Simulation summary

With PBEsol ΔSCF on r2SCAN+rVV10 geometries, we obtain for a surface Ir atom (bonded to H and 9 Ir, and to Si of the adsorbate; 1.1 Å below the adsorbate-free surface's top heavy atom; one of 2 alike) beside reacted SiH3(NiPr2) (split into C6H14NSi (on Ir and O), 2 × H (on Ir) and OH (with O from the slab, with no bond to the surface)) on O-covered Ir(111) (0.25 ML, fcc sites, 2×2) (surface coverage 0.98 nm⁻²) (remark: its lab check passed, but had no case like this; other products may be lower) an Ir 4f7/2 binding energy (referenced to the Fermi level, calibrated to one measured line) of 60.60 eV and an Ir 4f7/2 core-level shift with respect to the substrate line of -0.21 eV.